Calculated properties

With r²SCAN, we obtain for monoclinic Sr₆RhAu₃ [P2₁/c, no. 14] a per-atom electron population of the occupied Rh(4d) states of 9.2, a mean energy of the filled rhodium 4d states measured from the Fermi level of -1.68 eV, a per-atom electron population of the occupied Au(5d) states of 9.9 and a mean energy of the filled gold 5d states measured from the Fermi level of -4.59 eV.
With HSE06, we obtain for trigonal CsCr₂Cl₆ [P-31m, no. 162] a calculated direct gap Eg^dir of 0.55 eV.
Calculations on monoclinic V₂Ni₈Ge [C2/m, no. 12] with r²SCAN yield an abs(CQ) for Ge of 11.1 MHz and a max. NQR freq. (Ge) of 1.72 MHz.
With r²SCAN, we obtain for tetragonal Zr₅Ru₄Pd [P4/mmm, no. 123] a volume of 17.6 Å³/atom.
With r2SCAN+rVV10, we obtain for orthorhombic Al₂Se₂S [Imm2, no. 44] an E_hull of 19 meV per atom, a cohesive energy of 4.26 eV/atom and a theoretical density of 3.40 g/cm^3.
Calculations on cubic RhPdCuGe [F-43m, no. 216] with r²SCAN yield a DOS at the Fermi level of 0.60 per eV per atom.
With r²SCAN, we obtain for GdB6 [Pm-3m] a normalized volume derivative of the magnetic moment, (V/M)(dM/dV) of 0.02 and a bulk modulus of 178 GPa. In the lab, it shows a bulk modulus of 190 GPa (single crystal, 298 K, X-ray compression).
Calculations on rhombohedral Li₂TaNbO₆ [R3, no. 146] with r2SCAN + SOC yield a valence-band spin splitting of 26 meV, a spin splitting of the conduction band of 85 meV and a conduction-band spin-splitting coefficient α of 0.23 eV Å.
Calculations on Rb4ClF3 [Cmmm] with r2SCAN+rVV10 yield a mean Bader charge on rubidium atoms of 0.87 e, a mean Bader charge on chlorine atoms of -0.83 e and a mean Bader charge on fluorine atoms of -0.88 e.
Calculations on orthorhombic FePd₅ [Cmmm, no. 65] with r²SCAN yield a shear modulus of 66.1 GPa, an elastic modulus of 177 GPa, a Poisson's ratio σ of 0.34, a theoretical density of 11.2 g/cm^3, a bulk modulus of 185 GPa and a universal anisotropy index A^U of 1.0.
With r²SCAN, we obtain for Y2PdPtAl4 [Amm2] a DOS at the Fermi level of 0.35 per eV per atom.
Calculations on rhombohedral Pd₃Te₂ [R32, no. 155] with r²SCAN yield a shear modulus of 33.0 GPa, an elastic modulus of 87.7 GPa, a Poisson's ratio σ of 0.33, a theoretical density of 8.86 g/cm^3, a bulk modulus of 85.9 GPa and a universal anisotropy index A^U of 0.51. As measured, Pd3Te2 (Rh3Te2 type, Cmcm) has a density of 9.87 g/cm³ (X-ray density, X-ray diffraction).
Calculations on Ba2Ag3AlSn4 [P-4m2] with r²SCAN yield a mean Bader charge on barium atoms of 1.27 e, a mean Bader charge on silver atoms of -0.50 e, a mean Bader charge on aluminum atoms of 0.85 e and a mean Bader charge on tin atoms of -0.47 e.
Calculations on monoclinic MgPd₂Ga₂ [C2/c, no. 15] with r²SCAN yield a per-atom electron population of the occupied Pd(4d) states of 9.4, a mean energy of the filled palladium 4d states measured from the Fermi level of -3.59 eV, a per-atom electron population of the occupied Ga(4s) states of 1.2, a mean energy of the filled gallium 4s states measured from the Fermi level of -6.74 eV, a per-atom electron population of the occupied Ga(4p) states of 2.3 and a mean energy of the filled gallium 4p states measured from the Fermi level of -3.56 eV.
Calculations on tetragonal CeAsO₄ [I4₁/amd, no. 141] with r2SCAN+U yield a minimum As–O interatomic distance of 1.69 Å and a minimum Ce–O interatomic distance of 2.43 Å.
Calculations on rhombohedral Cs₄PbMg₃F₁₂ [R-3m, no. 166] with r²SCAN yield an E_hull of 0.0 meV per atom, a cohesive energy of 4.38 eV/atom, a theoretical density of 4.85 g/cm^3 and a heat of formation with spin-orbit effects included of -3.299 eV/atom.
With r2SCAN+rVV10, we obtain for monoclinic CaLa₂YSb₄ [P2/m, no. 10] a per-atom electron population of the occupied La(5d) states of 2.0, a per-atom electron population of the occupied La(4f) states of 0.2, a mean energy of the filled lanthanum 4f states measured from the Fermi level of -0.74 eV, a per-atom electron population of the occupied Y(4d) states of 1.9, a per-atom electron population of the occupied Sb(5s) states of 1.6 and a mean energy of the filled antimony 5s states measured from the Fermi level of -8.14 eV.
With r²SCAN, we obtain for monoclinic BaSrBi₂O₆ [P2₁, no. 4] a formation energy of -1.99 eV/atom.
Calculations on MgNi2Sn [P63/mmc] with r²SCAN yield an electric field gradient Vzz at Mg of -0.94 ×10²¹ V/m², a η of the EFG at Mg of 0.00, an abs(CQ) for Mg of 4.53 MHz, a max. NQR freq. (Mg) of 1.36 MHz, an electric field gradient Vzz at Ni of -2.90 ×10²¹ V/m² and a η of the EFG at Ni of 0.00.
With r²SCAN, we obtain for tetragonal Sc₂Au₂Al [P4/mbm, no. 127] a volume of 19.4 Å³/atom.
Calculations on tetragonal NiAl₅ [P4/mmm, no. 123] with r²SCAN yield a volume of 14.6 Å³/atom.
With r²SCAN, we obtain for AcTcPO [P4/nmm] an average interband ε₂ between 800 and 2500 nm of 5.4.
With r²SCAN, we obtain for orthorhombic Zr₆Co₅Ru [Cmmm, no. 65] a magnetization of 0.30 T and a Fermi-level spin polarization of 59 %.
Calculations on K2SrZnBi2 [Pmc21] with r2SCAN+rVV10 yield an electric field gradient Vzz at Sr of 2.11 ×10²¹ V/m², a η of the EFG at Sr of 0.09, an abs(CQ) for Sr of 15.5 MHz, a max. NQR freq. (Sr) of 2.59 MHz, an electric field gradient Vzz at Zn of 2.06 ×10²¹ V/m² and a η of the EFG at Zn of 0.85.